First-principles data

monoclinic Pb$_{8}$C$_{5}$Ge$_{3}$ (Pm, No. 6), at 10 GPa by DFT-PBEsol => calculated band gap 0.0 eV
orthorhombic Li$_{2}$CuP (Cmcm, No. 63) by PET-OMat-S (machine-learned potential) => G$_{VRH}$ 26.55 GPa, E$_{Hill}$ 66.06 GPa
trigonal SnCd$_{2}$Se$_{2}$Te (P3m1, No. 156), at 4.5 GPa by DFT-PBEsol => cell volume per atom 24 A^3/atom
tetragonal Ba$_{2}$ZrTiO$_{6}$ (P4mm, No. 99) by revPBE (remark: doubtful: it includes the strain energy of another functional's geometry) => energy difference ΔE with respect to the Fm$\bar{3}$m phase -6.81 meV atom⁻¹
Co2WReO8 (P2) by DFT-PBE => cell volume per atom 11 A^3/atom
monoclinic Li$_{3}$Fe$_{2}$Si$_{2}$O$_{8}$ (Pc, No. 7) by PBE+U => magnetic moment per atom 0.1 μB/atom
cubic Cs$_{2}$GeI$_{6}$ (Fm$\bar{3}$m, No. 225), -2.4% uniaxial strain along [110] by DFT-PBEsol (remark: without LO-TO splitting) => highest Γ-point phonon frequency 166 1/cm
monoclinic ordered Ga$_{0.5}$Al$_{0.5}$Sb (Cm, No. 8), Cm order with 56% unlike pairs by PET-MAD-S 1.6 (machine-learned potential) => ΔH$_{f}$ -0.2 eV per atom
cubic GeTiO$_{4}$ (F$\bar{4}$3m, No. 216), -4.5% biaxial strain in the (001) plane by revPBE => calculated E$_{g}$ (direct) 4.412 eV
Sc2InGaAl2N6 (C2), C2 order with 71% unlike pairs by SCAN => calculated band gap 2.3 eV
CdZnO2 (P3m1) by PBE+U => calculated band gap 0.2 eV
tetragonal Ca$_{3}$Hf$_{3}$Al$_{2}$C$_{2}$ (P$\bar{4}$m2, No. 115), +1% uniaxial strain along [110], other dimensions held by DFT-PBE => mean nearest-neighbor separation 2.501 Å, minimum first-shell distance around C 2.178 Å, longest C–X distance (X = first-shell neighbor) 2.560 Å
monoclinic MgCdZn$_{2}$O$_{4}$ (C2, No. 5), C2 order by DFT (r2SCAN) => density ρ 5.118 g/cm3, mean nearest-neighbor separation 1.980 Å, lattice parameter along the a axis 10.27 Å, cell parameter along the b axis 8.241 Å, c 8.518 Å, cell angle beta (conventional cell) 116.5 °
Si2CGe (Pmn21), +1.5% biaxial strain in the (001) plane, other dimensions held by DFT-PBEsol => density of states within about 0.2 eV of the Fermi energy 0.180 states/eV per atom, average in-plane stress (tensile positive) 4.659 GPa
orthorhombic HfSi$_{2}$O$_{6}$ (C222, No. 21), at 4 GPa by DFT-PBE (remark: doubtful) => hole eff. mass (directional harmonic avg.) 1.887 m_0
trigonal CdZn$_{2}$SeTe$_{2}$ (P3m1, No. 156) by DFT-PBEsol => compression modulus 49 GPa